DFT results

DFT (r2SCAN) predicts that a Ga atom (bonded to 5 O at 1.91 to 1.99 Å) in Ga<sub>2</sub>O<sub>3</sub> with an amorphous structure (defect-free, melt-quenched sample 2) (remark: such values missed their lab check; a learned potential made the glass) has a quadrupole coupling C_Q of ⁷¹Ga of 16.5 MHz and a field-gradient asymmetry η of 0.17. HISS gives a water molecule taken up intact or as two OH groups by an amorphous oxide of indium, gallium and zinc in the atomic ratio 5:1:3 (at a site beside a void where it rests at charge 0 as two hydroxyls, with O bonded to In at 2.11 Å, Zn at 2.12 Å, In at 2.28 Å, and O bonded to Zn at 2.13 Å, In at 2.28 Å, Zn at 2.37 Å, Zn at 2.50 Å) (remark: a learned potential made the glass; not checked against measurements, and a related check on crystals missed; one site in one model) an energy as two hydroxyls less that as the whole molecule of -0.99 eV. PBE0-D3(BJ)/SMD//B3LYP-D4 with no outer waters gives the aqueous conversion of [La(H3SiO4)(H2O)7]²⁺ (square antiprismatic, singlet, ligand bound by 1 O, protonated at O ×3) to [La(H3SiO4)(H2O)5]²⁺ (octahedral, singlet, ligand bound by 1 O, protonated at O ×3) (balanced by liquid water; ligand, in any protonation state: silicate) (remark: not checked against measurements) a standard Gibbs energy change at 25 °C of 9.2 kJ/mol. optB88-vdW//rev-vdW-DF2 predicts that the reaction MoHI<sub>3</sub>* + H* → MoI<sub>3</sub>* + H<sub>2</sub>* on the Mo(110) surface (remark: this method puts whole depositions too far uphill; a bond is so stretched that an adsorbate may be little more than its pieces) has a reaction energy (each species adsorbed separately) of 0.88 eV. binary-encounter-Bethe (BEB) theory on Hartree-Fock orbitals with an ωB97M-V threshold gives gaseous AlMe2(iPr) (name: isopropyldimethylaluminium) (remark: not checked against measurements) an electron-impact ionization rate coefficient (Maxwellian electrons, kT = 2 eV) of 4.5e-16 m³/s, an electron-impact ionization rate coefficient (Maxwellian electrons, kT = 3 eV) of 3.5e-15 m³/s, an electron-impact ionization rate coefficient (Maxwellian electrons, kT = 5 eV) of 2.3e-14 m³/s and an electron-impact ionization rate coefficient (Maxwellian electrons, kT = 10 eV) of 1.2e-13 m³/s. r2SCAN with a full core hole predicts that an O atom (neighbours Ga at 1.84 Å (which has 4 O), In at 2.06 Å (4 O), In at 2.22 Å (6 O); 2.46 Å from the defect) at an O vacancy (charge +2; the missing O was bonded to 2 In and 1 Ga; nearest metals Ga at 2.1 Å, In at 2.5 Å, In at 2.5 Å, Ga at 2.6 Å and Ga at 3.3 Å) in InGaZnO<sub>4</sub> with an amorphous structure (1 eV broadening applied, energy calibrant: measured ZnO peak) (remark: such values missed their lab check; a learned potential made the glass) has an onset of the O K-edge absorption (where the cross-section reaches 0.25 Mb) of 531.62 eV, a centroid of the O K-edge absorption (over 528 to 548 eV) of 538.14 eV, a peak energy of the O K-edge absorption (1st of 2 peaks) of 535.4 eV and a peak energy of the O K-edge absorption (2nd of 2 peaks) of 540.4 eV. RPBE//r2SCAN+rVV10 predicts that the etch step SF6(g) → 2 F (each on 1 Ti) + SF4 (on 1 Ti), where the SF4 is held only through its F, with no bond from its S to the surface (SF6 breaking its S-F bond) on bare TiN(100) surface (1.16 nm² supercell) (remark: not checked against measurements) has a reaction energy (from the separated reactants to the product) of -4.93 eV. DD-r2SCAN gives Ti on In's site next to interstitial O in bixbyite In2O3 [Ia-3] (in its lowest form at each charge) (remark: not checked against measurements) a relaxation volume (charge -1, Fermi level at the valence band top) of 3.0 Å³, a relaxation volume (charge -1, Fermi level at the conduction band bottom) of -2.7 Å³, a slope of the formation energy with tensile biaxial strain in the (001) plane (charge -1, Fermi level at the valence band top, minimum over orientations) of -59 meV/%, a slope of the formation energy with tensile biaxial strain in the (001) plane (charge -1, Fermi level at the valence band top, maximum over orientations) of -20 meV/%, a slope of the formation energy with tensile strain under uniaxial stress along [110] (charge -1, Fermi level at the valence band top, minimum over orientations) of -66 meV/% and a slope of the formation energy with tensile strain under uniaxial stress along [110] (charge -1, Fermi level at the valence band top, maximum over orientations) of 49 meV/%. harmonic transition-state theory on rev-vdW-DF2 gives dissociation of adsorbed CoH(PF<sub>3</sub>) into Co(PF<sub>3</sub>)* and H* on Si-terminated CoSi<sub>2</sub>(111) (remark: this method missed its lab check on barriers) a log10 of the forward rate constant in s⁻¹ (200 °C) of 11.8, a log10 of the forward rate constant in s⁻¹ (300 °C) of 12.1, a log10 of the forward rate constant in s⁻¹ (400 °C) of 12.3 and a log10 of the backward rate constant in s⁻¹ (300 °C, per site at unit coverages) of 10.8. r2SCAN+rVV10//rev-vdW-DF2 predicts that dissociation of adsorbed AlClI<sub>2</sub> into AlClI* and I* on Al-terminated Al<sub>3</sub>Ti(110) (remark: this method puts whole depositions too far uphill) has a reaction energy (each species adsorbed separately) of 0.01 eV. hybrid DFT (HSE06) gives the (-101) twin boundary in monoclinic HfO2 (remark: not checked against measurements) a grain boundary energy of 0.735 J/m². rev-vdW-DF2 gives AlEt3 adsorbed on Ir(111), with a quarter layer of O in fcc hollows (2×2) (coverage 0.98 per nm², reacted: split into AlC4H10 (on Ir and O) and C2H5 (on O), 1 Al-C bond opened) (remark: not checked against measurements; counts from the monomer, though the vapour can be largely dimers; other products may be lower) a reactive adsorption energy from the gas (negative if exothermic) of -3.77 eV. ωB97M-V/SMD//B3LYP-D4 with no outer waters and a literature proton hydration energy gives the aqueous half-reaction [IrCl4(H2O)2] + e⁻ ⇌ [IrCl4(H2O)2]⁻ (remark: this method missed its lab check; the method's mean absolute error on like measurements is 0.49 V) a standard reduction potential vs SHE of 1.72 V. ωB97M-V//ωB97X-D3(BJ) gives the gas-phase dissociation Te(tBu)⁺ → Te + tBu⁺ (remark: not checked against measurements) a dissociation energy at 0 K of 0.62 eV. HSE06 ΔSCF on r2SCAN+rVV10 geometries predicts that an O atom (in O3Ru; bonded to Ru, and to Si of the surface) of reacted RuO4 (split into O2Ru (on Si) and 2 × O (on Si)) on H/Si(100)-(2×1) (1 ML, one H per dimer atom) (adsorbed at an areal density of 0.85/nm²) (remark: its lab check passed, but had no case like this; other products may be lower) has a core-level O 1s binding energy (from the vacuum level of the adsorbate-free surface, calibrated to one measured line) of 534.31 eV. r2SCAN with a full core hole gives an O atom (neighbours Ga at 1.89 Å (which has 4 O), In at 2.08 Å (4 O), In at 2.18 Å (5 O); 2.12 Å from the defect) at an O vacancy (charge +2; the missing O was bonded to 2 In and 1 Ga; nearest metals In at 2.2 Å, In at 2.4 Å, Ga at 2.8 Å, Ga at 3.1 Å and Ga at 3.4 Å) in In-Ga-O in the amorphous phase (In:Ga at. ratio 1:1) (remark: such values missed their lab check; a learned potential made the glass; includes a lasting rearrangement of the glass) a shift of the onset of the O K-edge absorption (relative to the same atom without the defect) of -0.31 eV and a shift of the centroid of the O K-edge absorption (relative to the same atom without the defect) of 0.19 eV. RPBE on rescaled rev-vdW-DF2 geometries predicts that Al/Ir-terminated IrAl(110) with one Al atom 2.2 Å below the surface replaced by As (remark: the same calculation in rev-vdW-DF2 missed its lab check on pure metals) has a substitution energy (As taken from gaseous AsH3 minus 3/2 H2, Al returned to solid Al) of 2.32 eV and a segregation energy (from the like site 4.4 Å deep, negative if this site is favored) of -0.73 eV. RPBE//rev-vdW-DF2 gives the transfer of one hydrogen atom from adsorbed MoO<sub>2</sub>(NH<sub>2</sub>)Cl to the Mo/N-terminated β-Mo<sub>2</sub>N(001) surface to leave adsorbed MoO<sub>2</sub>(NH)Cl an activation barrier from the adsorbed reactant of 1.61 eV. rev-vdW-DF2 predicts that Pt in place of one Co atom 4.3 Å below the Co/Si-terminated CoSi(100) surface (remark: this method missed its lab check on pure metals; the clean slab may be magnetic) has a substitution energy (Pt taken from solid Pt, Co returned to ferromagnetic solid Co) of 0.62 eV. LC-ωPBE-D3(BJ)/SMD//B3LYP-D4 with no outer waters predicts that the aqueous conversion of [Hf(C2H3O2)(OH)3(H2O)2] (distorted octahedral, singlet, ligand bound by 1 carboxyl O) to [Hf(C2H3O2)(OH)3(H2O)2] (pentagonal bipyramidal, singlet, ligand bound by 2 carboxyl O) (ligand, in any protonation state: acetate) (remark: not checked against measurements) has a standard Gibbs energy change at 25 °C of 11.0 kJ/mol. RPBE//rev-vdW-DF2 predicts that the bond scission of adsorbed BHF that gives BH* and F* on tungsten (110) (remark: not checked against measurements) has a reaction energy (each species adsorbed separately) of 0.26 eV. CCSD(T)//ωB97X-D3(BJ) gives the dissociation of TaO<sub>2</sub>H into Ta(O)H and O in the gas phase (remark: not checked against measurements; a ground state's spin is unsure) a bond dissociation energy at 0 K of 7.31 eV. DFT (r2SCAN) predicts that F interstitial in an amorphous In-Zn mixed oxide (In:Zn = 5:1 by moles of metal) (fluoride site at q = -1, F–In bond lengths 2.18, 2.21 and 2.23 Å, E<sub>F</sub> at the CBM, referenced to ½F<sub>2</sub>) (remark: a learned potential made the glass; not checked against measurements; one site in one model) has a formation energy (charge -1) of -2.89 eV. DD-RSH-CAM gives Mo<sub>i</sub> in zinc-blende aluminum arsenide [F-43m, no. 216] (remark: a lower state may be missing; this method missed its lab check on levels) an emission width at 300 K (hole capture at charge 0) of 0.26 eV. DFT (LDA) predicts that (Al + P)-doped rutile TiO<sub>2</sub> (8-f.u. cell, Ti sites substituted with 1 Al and 1 P) (most stable of the configurations tested, unstressed P1 structure, axes as in ideal rutile with a ≤ b) (remark: not checked against measurements) has a lattice constant a of 4.519 Å, a lattice constant b of 4.571 Å, a lattice constant c of 2.903 Å, a volume per formula unit of 29.96 Å³ and a largest deviation of a cell angle from 90° of 1.6 degrees. DD-PBE0 on HSE06 geometries gives N<sub>O</sub> in monoclinic zirconium dioxide (charge +2, spin 1/2, on the O site with 3 Zr at a mean 2.09 Å, about C1 symmetry, nucleus: O with 3 Zr at 2.06 to 2.13 Å, 2.72 Å from the atom with the most spin) an isotropic ¹⁷O hyperfine coupling a of -8.25 MHz, an axial ¹⁷O hyperfine coupling b (A∥ = a + 2b) of -4.61 MHz, a quadrupole coupling eQVzz/h of ¹⁷O of -0.86 MHz and a net spin on the atom (in its Voronoi cell) of 0.026 electrons. r2SCAN+rVV10 gives the reaction SiH4(g) → SiH3* + H* (dissociative adsorption; SiH3 goes to the Al adatom and H to the Al rest atom) at an adatom and the nearest rest atom (bare Al and bare Al) on Al-adatom (2 × 2) structure of the clean AlN(0001) surface (cell area 1.00 nm²) (remark: this method missed its lab check on barriers; other bonds change too) an activation barrier (from an intermediate) of 0.48 eV and a transition-state energy (relative to the separated reactants) of -0.39 eV. a collision-limit estimate on ωB97M-V//PBE0-D3(BJ) with Lindemann falloff gives the gas-phase reaction Sc(acac)3 → Sc(acac)2 + acac (acac: acetylacetonate) (remark: not checked against measurements) a log10 of an upper bound on the rate constant in s⁻¹ (300 °C, in 100 Pa of N2) of -24.4. PBEsol ΔSCF on r2SCAN+rVV10 geometries gives a surface Si atom (bonded to 2 Si and 5 Ti; 2.2 Å below the surface's top heavy atom; one of 16 alike) of bare C54-phase TiSi<sub>2</sub>(001) (remark: its lab check passed, but had no case like this; the thin slab distorts; the surface is metastable, as it has a lower form) a core-level Si 2p3/2 binding energy (from the Fermi level, calibrated to one measured line) of 99.29 eV and a core-level Si 2p3/2 binding-energy shift (relative to the substrate's own line) of 0.13 eV. ωB97M-V//ωB97X-D3(BJ) gives the gas-phase dissociative electron attachment e⁻ + Zr(NMe2)2(OH)2 → Zr(NMe2)(OH)2 + NMe2⁻ (remark: not checked against measurements) a thermochemical threshold energy at 0 K of 3.20 eV. r2SCAN with semicore states predicts that an O atom (bonded to 1 In, 1 Ga and 2 Zn at 1.94 to 2.22 Å) in amorphous 2:1:2 indium-gallium-zinc oxide (defect-free, melt-quenched sample 1) (remark: such values missed their lab check; a learned potential made the glass) has a quadrupole coupling C_Q of ¹⁷O of -2.08 MHz. CCSD(T)//ωB97X-D3(BJ) gives CH<sub>2</sub>F⁻ formation through loss of neutral CN in DEA to gaseous CH<sub>2</sub>FCN (parent molecule: fluoroacetonitrile) (remark: not checked against measurements) a thermochemical threshold energy at 0 K of 4.73 eV.